Simulation summary

* Ti2CuIn in P4/mmm: DFT (PBEsol) minimum optical phonon frequency ω_min at the Γ point (imaginary modes negative) 105.4 cm-1
* Mg5ZnSe in P4/mmm, No. 123: HSE06 hybrid DFT minimum optical phonon frequency ω_min at the Γ point (imaginary modes negative) -51.63 cm-1
* Au2BrI in P-421m, +1% uniaxial strain along [110]: r2SCAN+D3(BJ) minimum optical phonon frequency ω_min at the Γ point (imaginary modes negative) 19.30 cm-1
* CaMgZnAl in F-43m, No. 216: PET-MAD-S 1.6 (machine-learned potential) minimum optical phonon frequency ω_min at the Γ point (imaginary modes negative) 99.95 cm-1
* Hg2ZnSeTe2 in Imm2, -2.4% uniaxial strain along [100]: Stillinger-Weber (force field) minimum optical phonon frequency ω_min at the Γ point (imaginary modes negative) 46.18 cm-1
* MgCd2ZnS4 in R3m, No. 160: r2SCAN meta-GGA minimum optical phonon frequency ω_min at the Γ point (imaginary modes negative) 35.46 cm-1
* MgYNi4 in F-43m, No. 216: DFT (PBEsol) minimum optical phonon frequency ω_min at the Γ point (imaginary modes negative) 147.1 cm-1
* Pd3In in Pm-3m, +1% uniaxial strain along [001]: PET-OMAD-S (machine-learned potential) minimum optical phonon frequency ω_min at the Γ point (imaginary modes negative) 117.4 cm-1
* GaAl7P8 in P3m1: DFT (PBEsol) minimum optical phonon frequency ω_min at the Γ point (imaginary modes negative) 44.10 cm-1, average high-frequency dielectric constant 8.649, isotropic average of the lattice thermal conductivity tensor at 300 K 45.10 W/m-K, 300 K lattice thermal conductivity (LTC) transverse to the c axis 53.05 W/m-K, lattice thermal conductivity in the c direction at 300 K 29.20 W/m-K, κl,avg (300 K, no isotope scattering) 45.51 W/m-K
* SrSbBiO6 in P312, +3% uniaxial strain along [11-20]: r2SCAN meta-GGA minimum optical phonon frequency ω_min at the Γ point (imaginary modes negative) 109.7 cm-1, average high-frequency dielectric constant 3.725, mean long-wavelength refractive index 1.930
* SnTe in P63/mmc: DFT (PBEsol) minimum optical phonon frequency ω_min at the Γ point (imaginary modes negative) -27.70 cm-1
* BaSrO4 in Cmmm, No. 65, +0.5% (100) biaxial strain: r2SCAN meta-GGA minimum optical phonon frequency ω_min at the Γ point (imaginary modes negative) -78.74 cm-1, average high-frequency dielectric constant 3.225, mean long-wavelength refractive index 1.796
* SrCuAgGeS3Se in P1, No. 1: DFT (PBEsol) minimum optical phonon frequency ω_min at the Γ point (imaginary modes negative) 35.58 cm-1
* AlGa3N2P2 in P3m1, on the lattice of AlGa3N2As2: HSE06 hybrid DFT (remark: doubtful: differences from other cells or methods may come from unequal k-meshes, smearings or other settings) minimum optical phonon frequency ω_min at the Γ point (imaginary modes negative) 80.61 cm-1
* monocalcium gallate in P21, No. 4: r2SCAN meta-GGA minimum optical phonon frequency ω_min at the Γ point (imaginary modes negative) 72.56 cm-1, average high-frequency dielectric constant 3.215, mean long-wavelength refractive index 1.793; vs expt.: CaGa2O4 (phase not stated): refractive index 1.778 (at 589 nm, greatest principal value)
* CsScS2O8 in P-3m1, on the lattice of RbScS2O8: DFT-LDA minimum optical phonon frequency ω_min at the Γ point (imaginary modes negative) -97.50 cm-1, average high-frequency dielectric constant 2.853, mean long-wavelength refractive index 1.689, optical anisotropy Δn (ne − no) -0.040; vs expt.: unstrained CsScS2O8 (trigonal, anhydrous alum type, P321): refractive index 1.56 (single crystal, at 589 nm, in the basal plane)
* B20 PtAl in P213: CHGNet 0.3.0 (machine-learned potential) minimum optical phonon frequency ω_min at the Γ point (imaginary modes negative) 54.75 cm-1
* ZnHg3S2Te2 in R3m, No. 160: DFT (PBEsol) minimum optical phonon frequency ω_min at the Γ point (imaginary modes negative) 19.46 cm-1
* Al5P4As in Imm2, No. 44, 4 GPa: r2SCAN meta-GGA minimum optical phonon frequency ω_min at the Γ point (imaginary modes negative) 93.26 cm-1, isotropic average of the lattice thermal conductivity tensor at 300 K 51.27 W/m-K, κl,avg (300 K, no isotope scattering) 51.27 W/m-K
* AgIn2AsSe2 in I-4m2, No. 119: DFT (PBEsol) minimum optical phonon frequency ω_min at the Γ point (imaginary modes negative) 30.59 cm-1, isotropic average of the lattice thermal conductivity tensor at 300 K 1.933 W/m-K, 300 K lattice thermal conductivity (LTC) transverse to the c axis 2.260 W/m-K, κl,avg (300 K, no isotope scattering) 1.939 W/m-K
* L12 TaRh3, [110] axis strained uniaxially by -2.4%: r2SCAN meta-GGA minimum optical phonon frequency ω_min at the Γ point (imaginary modes negative) 123.5 cm-1
* TaMo2Mn in Immm, No. 71: HSE06 hybrid DFT minimum optical phonon frequency ω_min at the Γ point (imaginary modes negative) 154.2 cm-1
* chromium dinitride in P-6m2, No. 187: WC minimum optical phonon frequency ω_min at the Γ point (imaginary modes negative) 631.7 cm-1
* Sn4S5 in I4/m, No. 87: r2SCAN meta-GGA minimum optical phonon frequency ω_min at the Γ point (imaginary modes negative) 57.58 cm-1
* Ti2Ni in I4/mcm, No. 140: r2SCAN meta-GGA minimum optical phonon frequency ω_min at the Γ point (imaginary modes negative) 131.3 cm-1
* α-vanadia in Pmmn, No. 59, [010] axis strained uniaxially by +3%: DFT (PBEsol) minimum optical phonon frequency ω_min at the Γ point (imaginary modes negative) 66.47 cm-1
* YTaN2 in P63/mmc: DFT (PBEsol) minimum optical phonon frequency ω_min at the Γ point (imaginary modes negative) 99.04 cm-1
* Sc2S3 in R-3, at 2 GPa: DFT (PBEsol) minimum optical phonon frequency ω_min at the Γ point (imaginary modes negative) 123.8 cm-1, average high-frequency dielectric constant 8.493, mean long-wavelength refractive index 2.914, optical anisotropy Δn (ne − no) -0.126
* LiNbIrGa in F-43m, No. 216: BEEF-vdW minimum optical phonon frequency ω_min at the Γ point (imaginary modes negative) 177.9 cm-1
* HfZrTiSe6 in P3m1, No. 156, at the lattice parameters of HfZrTiS6: r2SCAN+D3(BJ) minimum optical phonon frequency ω_min at the Γ point (imaginary modes negative) 32.85 cm-1
* baddeleyite-type titanium(IV) oxide: CHGNet 0.3.0 (machine-learned potential) minimum optical phonon frequency ω_min at the Γ point (imaginary modes negative) 120.1 cm-1
* Mo2GaC MAX phase in P63/mmc: HSE06 hybrid DFT minimum optical phonon frequency ω_min at the Γ point (imaginary modes negative) 81.42 cm-1